DFT results

- reaction Co(cyclo[CCHCHCHCH])* → Co* + cyclo[CCHCHCHCH]* on Co/Si-terminated CoSi2(110): rev-vdW-DF2 (remark: this method puts whole depositions too far uphill) reaction energy (each species adsorbed separately) -0.26 eV
- alpha-cristobalite SiO₂ (101) surface carrying 4.9 × 10¹⁴ single silanols/cm², band of the umbrella of CH3 bonded to C (one mode per cell) at the reacting site after the step O-H* + Hf(MeCp)2Me(OMe) → O-Hf(MeCp)Me(OMe)* + MeCpH, 1.6 nm² per periodic cell: PBEsol (remark: not checked against measurements; the product may have lower forms) infrared intensity (per cell, field normal to the surface) 1.0 km/mol